Calculations on the reaction SH* → S* + H* (decomposition of an adsorbed fragment; the group's H moves to a surface Si atom that is two bonds from its site, and its S atom bonds to a surface Si atom that is two bonds from its site) at the two atoms of one dimer (Si-SH and Si-H) on otherwise clean Si(001)-2×1 (2.36 nm² cell) with HSE06-D3(BJ)//r2SCAN+rVV10 (remark: r2SCAN+rVV10 missed its lab check on barriers; a spin crossing wasn't calculated; its electronic state is in doubt) yield an energy barrier measured from the start of the path of 0.90 eV and a reverse barrier of 1.12 eV.
Calculations on the etch step (*O)3Si(OH) + HCl(g) → (*O)3SiCl + H2O(g) (HCl replacing OH) on α-quartz SiO2(10-10) with 7.6 vicinal silanols per nm² (1.31 nm² cell) with RPBE//r2SCAN+rVV10 (remark: r2SCAN+rVV10 missed its lab check on barriers) yield an activation energy E<sub>a</sub> with respect to the adsorbed reactant state of 1.79 eV, an energy of the transition state with respect to the infinitely separated reactants of 1.75 eV and an energy barrier for the back reaction from the adsorbed product complex of 1.28 eV.
With HSE06-D3(BJ)//r2SCAN+rVV10, we obtain for the reaction Ru(chd)(CO)2* + H2 → RuH(CO)2(chd·H)* (and then RuC8H10O2 leaves to the gas) on amorphous Si3N4 with 4.3 NH2 and 4.3 NH per nm², carrying the product of Ru(chd)(CO)3 → Ru(chd)(CO)2* + CO (simulation cell cross-section 1.16 nm²) (remark: not checked against measurements; its edge-sharing tetrahedra may be unusually reactive; one patch of a glass that a learned potential made; the slab has a lower form) a reaction barrier from the adsorbed state of 0.85 eV, an energy of the transition state with respect to the separated reactants of 0.67 eV, a ΔE, separated reactants → adsorbed products of -0.15 eV, a ΔE, separated reactants → separated products of 0.67 eV and a desorption energy of the gaseous by-product of 0.82 eV.
With r2SCAN+rVV10, we obtain for the reaction SiH3CH3(g) → SiH2CH3* + H* (dissociative adsorption; SiH2CH3 goes to the Ge atom and H to the Si atom) at the two atoms of one dimer (bare Si and bare Ge) on Si(001)-(2×1):H surface, apart from the reacting sites (periodic surface cell, 2.36 nm²) (remark: this method missed its lab check on barriers) an energy barrier measured from the adsorbed state of 0.30 eV, an E<sub>TS</sub> − E(separated reactants) of -0.22 eV and a reverse barrier of 1.96 eV.